r2SCAN predicts that K2Ag2TiS4 (C222) has a lattice parameter a of 5.942 Å, a lattice constant b of 12.98 Å and a cell length c of 5.910 Å. HSE06 predicts that a thin (010)-oriented layer of Cu5Sb (around 8 angstroms thick, outermost antimony swapped out for lead) has a workfunction of 4.33 eV. r2SCAN gives an iodine dopant on a tellurium site (ITe) in rhombohedral Sb3Te2 (R-3m, no. 166) (1 out of 26) a density of electronic states g(E) within roughly 0.4 eV on either side of the Fermi level of 0.472 states/eV per atom. r2SCAN+D3(BJ) predicts that a neutral Se interstitial in Pt2SSe2Te (Pm) (24-atom cell) has a maximum host-atom displacement of 1.520 Å. HSE12s gives the (010) surface of monoclinic HfPdSi (P2_1/m, no. 11) (3.9-Å-thick slab) a calculated E_gap of 0.42 eV. PBEsol gives monoclinic La5Ir2 (C2/c, no. 15) a calculated E_gap of 0.00 eV. r2SCAN+SOC predicts that Be substituting for Si in Hf5Si3 (P63/mcm) (1 in 12) has a density of electronic states g(E) within roughly 0.4 eV on either side of the Fermi level of 0.461 states/eV per atom. r2SCAN predicts that Si substituting for Mg in MgMoN2 (P63/mmc) (1 in 8) has a lattice parameter a of 2.908 Å, a cell length c of 10.47 Å, a ⟨d⟩ from the doped site to its 6 NNs of 1.989 Å and a relative change in volume per atom of -0.567 %. HSE06+D3 predicts that a nanosheet of rhombohedral yttrium triiodide (YI3) (R-3, no. 148) (2 monolayers) has a valence band maximum below the vacuum level of 7.23 eV. r2SCAN+SOC predicts that rhombohedral Al4HfZr2C6 (R-3m, no. 166) has a density of electronic states g(E) within roughly 0.4 eV on either side of the Fermi level of 0.145 states/eV per atom. PBEsol predicts that the (001) surface of monoclinic VNbO4 (P2/c, no. 13) (5.0-Å-thick slab) has a workfunction of 4.50 eV. r2SCAN gives the (11-20) surface of rhombohedral BaAgZn2 (R3m, no. 160) (11.2-Å-thick slab) an E_surf of 0.70 J m-2. r2SCAN gives an indium dopant on a vanadium site (In_V) in D022 VPt3 (1 out of 9) a density of electronic states g(E) within roughly 0.4 eV on either side of the Fermi level of 0.861 states/eV per atom and a spin polarization ratio near the Fermi energy of 32.24 %. r2SCAN predicts that Hf substituting for Ir in Mo3Ir (Pm-3n) (1 in 8) has a density of electronic states g(E) within roughly 0.4 eV on either side of the Fermi level of 0.988 states/eV per atom. TM gives a tungsten dopant on a niobium site (WNb) in monoclinic PdNb2S6 (C2/m, no. 12) (1 out of 6) (remark: doubtful: it includes the strain energy of another functional's geometry) a ΔE_sub of 1.58 eV. HISS gives the (100) surface of orthorhombic CuAsTe3 (Cmc2_1, no. 36) (8.5-Å-thick slab) an E_vac − E_CBM of 4.23 eV.